Calculated properties

Calculations on outward diffusive transport of H at the mixed Al–Ru termination of RuAl(110) (1.3 H nm⁻², initial state: lowest-energy site 2.15–4.3 Å deep, final state: lowest-energy site ≤ 2.15 Å deep) with r2SCAN+rVV10 on rescaled rev-vdW-DF2 geometries (remark: not checked against measurements; the slab may have a lower magnetic state) yield an Ea (overall, without ZPE) of 0.21 eV.
Calculations on 2H-MoTe2 (P63/mmc) substitutionally doped with nitrogen to 2.6×10²⁰ cm⁻³ (1% of the tellurium sites) (non-SOC calculation, bulk layered phase, ordered array of charge-neutral dopants, undoped lattice constants from r2SCAN+rVV10) with TASK on r2SCAN+rVV10 geometries (remark: not checked against measurements; its carriers are neither clearly free nor bound) yield a K conduction valley energy referenced to the CBM in the undoped host of 0.026 eV, a Δ(E_K − E_CBM) of the conduction valley at K on doping of -0.048 eV and a valence-band maximum minus the K valence-valley energy, undoped host of 0.040 eV.
With HISS, we obtain for Al on Si's site next to Pt on Si's site in diamond cubic Si (Fd-3m) (net spin 1 μB at charge 0 and 0 μB at charge -1) (remark: the spin is unsure; such values missed their lab check) a vertical emission energy for radiative electron capture at charge state 0 of 0.45 eV, a vertical electron photoionization energy of the defect in charge state -1 of 0.83 eV, a vertical transition energy for radiative hole capture, initial charge state -1 of 0.59 eV and an optical ionization energy (vertical) for hole detrapping from charge 0 of 0.97 eV.
With PBE0-D3(BJ) on r2SCAN+rVV10 geometries, we obtain for the reaction As-Se + HCl → As-Cl + H-Se of one molecule with one As-Se bond in amorphous As2Se3 (at one 2.43 Å bond picked for a low transition state and for a low product, with the attacked As bonded to 3 Se, and the leaving Se to 2 As at an angle of 88° to the bond) (remark: a learned potential made the glass; the highest of 2 saddles; a higher saddle may lie on the way) a computed electronic gap of the cell at k = 0 in the transition state (TS) of 2.48 eV.
Calculations on a Zn atom (bonded to 4 O; 3.67 Å from the defect) at an O vacancy holding two H (charge +2; as one H on metal and a hydroxyl; the missing O was bonded to 2 In, 1 Ga and 1 Zn; nearest metals In at 2.2 Å, Zn at 2.2 Å, In at 2.3 Å, Ga at 2.3 Å and In at 3.4 Å) in amorphous In-Ga-Zn oxide (In:Ga:Zn = 5:1:3) with r²SCAN (remark: such values missed their lab check; a learned potential made the glass) yield a zinc-67 quadrupolar coupling C_Q of -28.0 MHz and an asymmetry parameter of the nuclear quadrupole interaction of 0.45.
With r²SCAN, we obtain for an O atom (bonded to 2 In and 2 Ga; 2.71 Å from the defect) at interstitial H (charge -1; as H on metal; nearest metals Zn at 1.6 Å, Ga at 1.8 Å, Ga at 2.6 Å, Ga at 3.2 Å and In at 3.2 Å) in amorphous In-Ga-Zn oxide (In:Ga:Zn = 1:2:1) (remark: not checked against measurements; a learned potential made the glass; usually not the lowest form at this charge; includes a lasting rearrangement of the glass; without the cell's charged background, about 0.2 eV higher per unit of positive charge; with the core hole its sign may differ) an O 1s XPS binding energy shift (initial-state approximation) referenced to the mean of all O sites in the defect-free film of 0.14 eV and an initial-state O 1s core-level binding energy shift relative to the same atom in the defect-free structure of -0.53 eV.
Calculations on Pt on In's site in InAl3As4 (P-43m) (an ordered alloy) with r²SCAN (remark: this charge state isn't settled) yield a closest platinum–arsenic distance, charge state +1 of 2.44 Å, a Pt dopant offset from the lattice site at q = +1 of 0.13 Å, a closest platinum–arsenic distance, charge state 0 of 2.48 Å, a Pt dopant offset from the lattice site at q = 0 of 0.01 Å, a closest platinum–arsenic distance, charge state -1 of 2.45 Å and a Pt dopant offset from the lattice site at q = -1 of 0.18 Å.
Calculations on the reactant-side complex (gas-phase ligand exchange, AlH(CH3)Cl + AlH3 → AlH2Cl + AlH2(CH3)) (singlet state) with PBE0-D3(BJ)//ωB97X-D3(BJ) (remark: not checked against measurements) yield a H(298 K) − ΣH(free reactants, 298 K) of -142.3 kJ mol⁻¹.